Calculated properties

| Compound | System | Theory | Remark | Result |
|---|---|---|---|---|
| Y-substituted wurtzite AlN (8.33% cation-site substitution) | (0001) thin film, +2% epitaxial strain, one Al₄₄Y₄N₄₈ SQS supercell, lowest unconstrained path found for ferroelectric switching of 48 f.u. | r2SCAN+rVV10 | not checked against measurements | polarisation switching barrier 65.1 meV per formula unit |
| anion-substituted WZ AlN ([As] = 8.33% of anions) | σ = 0, Al₄₈N₄₄As₄ cell, uniform +P → layered hexagonal → −P switching | HSE06 on r2SCAN+rVV10 geometries | not checked against measurements | polarisation switching barrier 361.3 meV per formula unit |
| polar orthorhombic (Pca21) Hf0.5Zr0.5O2 with Sr on 3.12% of the cation sites and compensating vacancies on 1.56% of the O sites | (111) film at -1% biaxial strain, one quasi-random Zr16Hf15SrO63 cell, uniform polarization reversal with the polar and spacer layers swapping roles | DFT-LDA | not checked against measurements | polarisation switching barrier 53.4 meV per formula unit; relative energy of the reversed state (initial state = 0, dopants not redistributed) 28.1 meV per formula unit; ½ΔP on switching, c-axis component 53.2 μC cm⁻² |
| wurtzite ZnO co-doped with Li (25% of cation sites) and Ga (25% of cation sites) | fully relaxed, one Zn₂₄Li₁₂Ga₁₂O₄₈ SQS, lowest unconstrained polarization switching pathway found for 48 f.u. | DFT (PBEsol) | not checked against measurements | polarisation switching barrier 41.6 meV per formula unit |
| wurtzite Al₀.₇₅Sc₀.₂₅N co-doped with Ca (4.17% of cation sites) and Hf (4.17% of cation sites) | fully relaxed, one Al₃₂Sc₁₂Hf₂Ca₂N₄₈ SQS, lowest unconstrained polarization switching pathway found for 48 f.u. | DFT-LDA | not checked against measurements | polarisation switching barrier 59.0 meV per formula unit |
| Pca2₁ HfO₂ with Sr on 6.25% and Mo on 6.25% of the cation sites | fully relaxed, one Hf₂₈Sr₂Mo₂O₆₄ SQS, lowest unconstrained polarization switching pathway found for 32 f.u. | DFT (PBEsol) | not checked against measurements; the saddle is unconfirmed | polarisation switching barrier 14.9 meV per formula unit |
| In-substituted wurtzite GaN (8.33% cation-site substitution) | (0001) epitaxial film, biaxial strain of +1%, alloy modelled by one Ga₄₄In₄N₄₈ SQS, spatially uniform P reversal passing through hexagonal BN-like layers | DFT (PBEsol) | not checked against measurements | polarisation switching barrier 495.3 meV per formula unit; relative energy of the reversed state (initial state = 0, dopants not redistributed) 0.0 meV per formula unit; ½ΔP on switching, c-axis component 127.3 μC cm⁻² |
| polar orthorhombic ZrO₂ with Sn substituting for 6.25% of the cations | (111) film, +2% biaxial strain, Zr₃₀Sn₂O₆₄ SQS cell, homogeneous polarization switching with polar and spacer layers interchanged | r2SCAN+rVV10 | not checked against measurements; another path to the same state is lower | polarisation switching barrier 57.4 meV per formula unit |
| Pca2₁ ZrO₂ with Ca on 6.25% and Ta on 12.5% of the cation sites | unstressed, a single quasi-random Zr₂₆Ta₄Ca₂O₆₄ supercell, uniform P reversal in which polar and spacer layers trade places | r2SCAN meta-GGA | not checked against measurements; the saddle didn't fully converge; another path to the same state is lower | polarisation switching barrier 50.0 meV per formula unit |
| Er-substituted polar orthorhombic Hf₀.₅Zr₀.₅O₂ with Er on 6.25% of cation sites and 1.56% of the O sites vacant to compensate it | (001) epitaxial film, biaxial strain of +2%, alloy modelled by one Hf₁₅Zr₁₅Er₂O₆₃ SQS, spatially uniform switching by oxygen transit through the metal planes, via Pbcm | HSE06 on r2SCAN+rVV10 geometries | not checked against measurements | polarisation switching barrier 189.4 meV per formula unit |
| Lu-substituted polar orthorhombic Hf₀.₅Zr₀.₅O₂ with Lu on 6.25% of cation sites and 1.56% of the O sites vacant to compensate it | (111) film, +2% biaxial strain, Hf₁₅Zr₁₅Lu₂O₆₃ SQS cell, homogeneous polarization switching with polar and spacer layers interchanged | r2SCAN+rVV10 | not checked against measurements | polarisation switching barrier 30.2 meV per formula unit; relative energy of the reversed state (initial state = 0, dopants not redistributed) 6.5 meV per formula unit; ½ΔP on switching, c-axis component 43.6 μC cm⁻²; out-of-plane spontaneous polarization 24.8 μC cm⁻² |
| Nd-substituted polar orthorhombic HfO₂ with Nd on 6.25% of cation sites and 1.56% of the O sites vacant to compensate it | (111) film, 0% biaxial strain, Hf₃₀Nd₂O₆₃ SQS cell, homogeneous polarization switching with polar and spacer layers interchanged | DFT (PBEsol) | not checked against measurements | polarisation switching barrier 62.1 meV per formula unit; relative energy of the reversed state (initial state = 0, dopants not redistributed) 22.5 meV per formula unit; ½ΔP on switching, c-axis component 48.2 μC cm⁻² |
| polar orthorhombic (Pca21) ZrO2 with Ba on 3.12% of the cation sites and Mo on 3.12% of the cation sites | stress-free, one quasi-random Zr30BaMoO64 cell, uniform polarization reversal through the tetragonal structure | r2SCAN+rVV10 | not checked against measurements | polarisation switching barrier 26.0 meV per formula unit; relative energy of the reversed state (initial state = 0, dopants not redistributed) -13.7 meV per formula unit; ½ΔP on switching, c-axis component 51.5 μC cm⁻² |
| Pca2₁ ZrO₂ with Sr on 6.25% and Nb on 12.5% of the cation sites | unstressed, one Zr₂₆Nb₄Sr₂O₆₄ SQS, uniform polarization inversion, polar → tetragonal → reversed polar | r2SCAN meta-GGA | not checked against measurements; the tetragonal structure is distorted | polarisation switching barrier 24.0 meV per formula unit; relative energy of the reversed state (initial state = 0, dopants not redistributed) -16.0 meV per formula unit; ½ΔP on switching, c-axis component 46.7 μC cm⁻² |
| Ti,C-codoped wurtzite Al₀.₆₇Sc₀.₃₃N with 8.33% of the cation sites occupied by Ti and 8.33% of the anion sites by C | fully relaxed, one Al₂₈Sc₁₆Ti₄C₄N₄₄ SQS, lowest unconstrained polarization switching pathway found for 48 f.u. | r2SCAN+rVV10 | not checked against measurements | polarisation switching barrier 57.6 meV per formula unit |
| polar orthorhombic (Pca21) HfO2 with N on 3.12% of the anion sites and H on 3.12% of the anion sites | stress-free, Hf32O60N2H2 cell, lowest unconstrained path found for polarization reversal in 32 formula units | DFT-LDA | not checked against measurements | polarisation switching barrier 58.6 meV per formula unit |
| Pca2₁ Hf₀.₅Zr₀.₅O₂ with La on 6.25% and W on 3.12% of the cation sites | unstressed, one Zr₁₅Hf₁₄La₂WO₆₄ SQS, uniform polarization inversion, polar → tetragonal → reversed polar | r2SCAN+rVV10 | not checked against measurements | polarisation switching barrier 36.1 meV per formula unit; relative energy of the reversed state (initial state = 0, dopants not redistributed) -9.9 meV per formula unit; ½ΔP on switching, c-axis component 51.0 μC cm⁻² |
| wurtzite GaN with Be on 16.7% of the cation sites and Hf on 16.7% of the cation sites | stress-free, one quasi-random Ga32Be8Hf8N48 cell, uniform polarization reversal through the layered hexagonal structure | DFT (PBEsol) | not checked against measurements | polarisation switching barrier 278.8 meV per formula unit; relative energy of the reversed state (initial state = 0, dopants not redistributed) -0.6 meV per formula unit; ½ΔP on switching, c-axis component 124.8 μC cm⁻² |
| layer-doped Pca21 HfO₂ (Sr cation fraction 6.25%, adjacent cation planes parallel to the ab plane filled in succession, charge compensated by vacancies on 3.12% of the O sublattice) | polarization flipped uniformly in a stress-free Hf₃₀Sr₂O₆₂ cell, polar layers and nonpolar spacers trading roles | DFT-LDA | not checked against measurements | polarisation switching barrier 96.3 meV per formula unit; relative energy of the reversed state (initial state = 0, dopants not redistributed) 58.6 meV per formula unit; ½ΔP on switching, c-axis component 49.0 μC cm⁻² |
| ZrO₂:S in the polar Pca21 orthorhombic phase, 3.12% anion-site substitution | lowest unconstrained ferroelectric switching pathway identified for 32 f.u., Zr₃₂O₆₂S₂ supercell, zero external stress | DFT (PBEsol) | not checked against measurements | polarisation switching barrier 28.3 meV per formula unit |
| Pca2₁ ZrO₂ with Sc on 6.25% and V on 6.25% of the cation sites | unstressed, one Zr₂₈Sc₂V₂O₆₄ SQS, uniform polarization inversion, polar → tetragonal → reversed polar | r2SCAN+rVV10 | not checked against measurements; the path passes a structure below both polar states | polarisation switching barrier 11.4 meV per formula unit |
| Ca-substituted polar orthorhombic Hf₀.₅Zr₀.₅O₂ with Ca on 6.25% of cation sites and 3.12% of the O sites vacant to compensate it | (111) epitaxial film, biaxial strain of +2%, alloy modelled by one Hf₁₅Zr₁₅Ca₂O₆₂ SQS, spatially uniform switching by oxygen transit through the metal planes, via Pbcm | HSE06 on r2SCAN+rVV10 geometries | not checked against measurements | polarisation switching barrier 170.5 meV per formula unit |
| wurtzite ZnO with Cd on 8.33% of the cation sites | (0001) film at -3% biaxial strain, one quasi-random Zn44Cd4O48 cell, uniform polarization reversal through the layered hexagonal structure | r2SCAN meta-GGA | not checked against measurements | polarisation switching barrier 361.4 meV per formula unit; relative energy of the reversed state (initial state = 0, dopants not redistributed) 0.0 meV per formula unit; ½ΔP on switching, c-axis component 96.1 μC cm⁻² |
| Lu-substituted polar orthorhombic HfO₂ with Lu on 6.25% of cation sites and 1.56% of the O sites vacant to compensate it | (001) film, 0% biaxial strain, Hf₃₀Lu₂O₆₃ SQS cell, homogeneous polarization switching with polar and spacer layers interchanged | DFT-LDA | not checked against measurements | polarisation switching barrier 61.8 meV per formula unit; relative energy of the reversed state (initial state = 0, dopants not redistributed) 15.5 meV per formula unit; ½ΔP on switching, c-axis component 52.2 μC cm⁻² |
| polar orthorhombic (Pca21) ZrO2 with Al on 6.25% of the cation sites, Si on 3.12% of the cation sites and compensating vacancies on 1.56% of the O sites | stress-free, one quasi-random Zr29Al2SiO63 cell, uniform polarization reversal with oxygen crossing the cation planes, through Pbcm | r2SCAN+rVV10 | not checked against measurements; the polar phase is strongly distorted | polarisation switching barrier 146.1 meV per formula unit; relative energy of the reversed state (initial state = 0, dopants not redistributed) 13.3 meV per formula unit; ½ΔP on switching, c-axis component 83.2 μC cm⁻² |
| wurtzite-structure Zn₀.₆₇Mg₀.₃₃O with 4.17% cation-site occupancy by zirconium and 4.17% charge-compensating metal-site vacancies | zero stress, single Zn₂₈Mg₁₆Zr₂O₄₈ SQS, homogeneous polarization switching via the nonpolar h-BN-like phase | DFT-LDA | not checked against measurements | polarisation switching barrier 22.0 meV per formula unit; relative energy of the reversed state (initial state = 0, dopants not redistributed) -0.2 meV per formula unit; ½ΔP on switching, c-axis component 67.8 μC cm⁻² |
| polar orthorhombic (Pca21) Hf0.5Zr0.5O2 with Sn on 6.25% of the cation sites | (001) film at 0% biaxial strain, one quasi-random Hf15Zr15Sn2O64 cell, uniform polarization reversal through the tetragonal structure | r2SCAN+rVV10 | not checked against measurements | polarisation switching barrier 60.7 meV per formula unit; relative energy of the reversed state (initial state = 0, dopants not redistributed) 1.3 meV per formula unit; ½ΔP on switching, c-axis component 52.2 μC cm⁻² |
| wurtzite AlN co-doped with Ca (16.7% of cation sites) and Ti (16.7% of cation sites) | (0001) epitaxial film, biaxial strain of -2%, alloy modelled by one Al₃₂Ca₈Ti₈N₄₈ SQS, spatially uniform P reversal passing through hexagonal BN-like layers | HSE06 on r2SCAN+rVV10 geometries | not checked against measurements | polarisation switching barrier 479.6 meV per formula unit |
| cation-deficient wurtzite Al₀.₇₅Sc₀.₂₅N with 2.08% of cation sites vacant to compensate O on 6.25% of anion sites | (0001) epitaxial film, biaxial strain of +3%, alloy modelled by one Al₃₅Sc₁₂N₄₅O₃ SQS, spatially uniform P reversal passing through hexagonal BN-like layers | r2SCAN+rVV10 | not checked against measurements | polarisation switching barrier 108.7 meV per formula unit; relative energy of the reversed state (initial state = 0, dopants not redistributed) 8.5 meV per formula unit |
| Gd-substituted polar orthorhombic HfO₂ with Gd on 6.25% of cation sites and 1.56% of the O sites vacant to compensate it | (001) epitaxial film, biaxial strain of -2%, alloy modelled by one Hf₃₀Gd₂O₆₃ SQS, spatially uniform switching by oxygen transit through the metal planes, via Pbcm | r2SCAN meta-GGA | not checked against measurements | polarisation switching barrier 152.8 meV per formula unit; relative energy of the reversed state (initial state = 0, dopants not redistributed) 3.3 meV per formula unit; ½ΔP on switching, c-axis component 67.1 μC cm⁻² |
| Pca2₁ HfO₂ with Y on 6.25% and Nb on 6.25% of the cation sites | ε = 0% (biaxial), (001) film, Hf₂₈Y₂Nb₂O₆₄ SQS supercell, uniform P reversal along the tetragonal-mediated path | HSE06 on r2SCAN+rVV10 geometries | not checked against measurements | polarisation switching barrier 61.8 meV per formula unit |
| Gd-substituted wurtzite GaN (33.3% cation-site substitution) | (0001) thin film, +3% epitaxial strain, one Ga₃₂Gd₁₆N₄₈ SQS supercell, lowest unconstrained path found for ferroelectric switching of 48 f.u. | r2SCAN meta-GGA | not checked against measurements | polarisation switching barrier 44.3 meV per formula unit |